First-principles data

Crystal, Space group, System, Functional, Remark, Result
"AlN(10-10), with one OH on each top Al and one H on each top N", -, "C atom (in C3H9Si; bonded to 3 H and Si; one of 3 alike) of the adsorbed product of the step O-H* + SiMe3(NMe2) → O-SiMe3* + HNMe2, coverage 1.08 per nm²", r2SCAN+rVV10, "the surface is metastable, as it has a lower form; the product may have lower forms", C-H bond distance 1.09 Å; C-Si bond distance 1.87 Å; Δz above the uppermost heavy atom of the adsorbate-free surface 1.9 Å
monoclinic HfO2, P21/c, "interstitial F next to interstitial H, charge +1, spin 1/2, about C1 symmetry, nucleus: H with 1 O at 0.97 Å and 1 Hf at 2.41 Å, part of the defect, 4.39 Å from the atom with the most spin", r2SCAN on HSE06 geometries, -, isotropic component of the ¹H hyperfine tensor 0.17 MHz; ¹H anisotropic hyperfine constant b (A∥ = a + 2b) 0.81 MHz; site spin magnetisation (Voronoi-cell integration) 0.000 electrons
the gas-phase dissociative ionization e⁻ + Et2S2 → CH3CHSSCH2CH3 + H⁺ + 2 e⁻, -, parent molecule: diethyl disulfide, ωB97M-V//ωB97X-D3(BJ), not checked against measurements, minimum energy thermochemically required for the reaction at 0 K 17.43 eV
α-cristobalite SiO2(101) surface with a single-silanol density of 4.9 nm⁻², -, "reaction O-H* + Zr(NMe2)4 → O-Zr(NMe2)3* + HNMe2 (first ligand exchange), 1.63 nm² slab cell", RPBE//r2SCAN+rVV10, not checked against measurements, "E_ads before reaction (negative = bound) 0.24 eV; energy of reaction between isolated reactants and isolated products -0.91 eV; ΔE_rxn from the separated reactants to the separated products, at the most favourable site found -0.79 eV; ΔE_rxn from the separated reactants to the adsorbed products, prior to desorption -0.75 eV; E_des of the gaseous product -0.16 eV"
gaseous Si(CH3)3(OSiH2OSiH2OSiH2OSiH2N(CH3)2), -, -, ωB97X-D3(BJ), -, permanent electric dipole moment (μ) 1.23 D
CaPdAl, Pbcm, "r2SCAN structure, axes c < a < b", r2SCAN + spin-orbit coupling + Boltzmann transport with a constant mean free path, the same calculation in r2SCAN missed its lab check; so anisotropic that a polycrystal's value can lie far from the mean, low-field ordinary Hall constant at 295 K for a field applied along the a direction (positive if hole-like) 0.366 ×10⁻¹⁰ m³/C; low-field ordinary Hall constant at 295 K for a field applied along the b direction (positive if hole-like) -7.82 ×10⁻¹⁰ m³/C; ordinary Hall resistivity per unit field ρH/B at 295 K for weak B along c (negative for electron-like conduction) -9.18 ×10⁻¹⁰ m³/C; directional mean of the ordinary Hall coefficient for ωcτ ≪ 1 at 295 K (RH < 0 for electrons) -5.54 ×10⁻¹⁰ m³/C
O-precovered Ru(0001) (11.8 O per nm²) with adsorbed CHC, -, simulation cell of 1.02 nm² in the surface plane, r2SCAN+rVV10//rev-vdW-DF2, the same calculation in rev-vdW-DF2 missed its lab check on clean surfaces, ΔEf [CH4(g)/H2(g) reference] 3.77 eV; ΔΔE_ads vs. clean surface (positive = weaker binding) 1.78 eV
gas-phase reaction TiCl3(NCO) → TiCl3 + NCO, -, -, r2SCAN-D4//PBE0-D3(BJ), not checked against measurements, BDE at 298 K 407.6 kJ mol⁻¹